Computed values

With rev-vdW-DF2, we obtain for a Ti_Al^{0} center in monoclinic Ta2AlTiC4 [P2/m] (32-atom cell, from the pure elements) (remark: doubtful: it includes the strain energy of another functional's geometry) a defect formation energy of -2.77 eV.

Calculations on an I_Se center (next to 3 Hf) in monoclinic ordered Hf0.75Ti0.25Se1.5Te0.5 [P2/m] (1 in 24) with HSE12s yield a density of states within about 0.4 eV of the Fermi level of 0.236 states/eV per atom.

Calculations on a neutral O interstitial in La2Au3AgSi4 [P-4m2] (30-atom cell, from the pure elements) with r2SCAN yield a defect formation energy of -2.52 eV.

Calculations on tetragonal Al4FeMn [P4/mmm] with r2SCAN yield a density of states within about 0.4 eV of the Fermi level of 0.348 states/eV per atom, a spin polarisation near the Fermi level of -28.76 % and a largest spin moment on one atom of 2.566 μB.